Q: What does r²SCAN linear response give for CrO6Sr2Tc [#87]?
A: The spin-wave bandwidth (linear response) is 195 meV, the Curie-Weiss temperature from linear response is 683 K, the spin wave stiffness coefficient calculated by the linear-response method is 932 meV Å² and the Curie temperature T_C in the mean-field approximation (linear-response method) is 683 K.

Task: estimate the r²SCAN linear response result for AgF3Ni [#167].
Answer: spin-wave bandwidth (linear response) 83 meV, Curie-Weiss temperature from linear response -310 K and magnon velocity from linear response 29.0 km/s

Task: estimate the r²SCAN linear response result for FeO4SmSr [#107].
Answer: spin-wave bandwidth (linear response) 104 meV, Curie-Weiss temperature from linear response -818 K and magnon velocity from linear response 43.0 km/s

Q: What does r²SCAN linear response give for C2Ca3Cu2K2O10 [#64]?
A: The spin-wave bandwidth (linear response) is 556 meV, the Curie-Weiss temperature from linear response is -322 K and the magnon velocity from linear response is 158.8 km/s.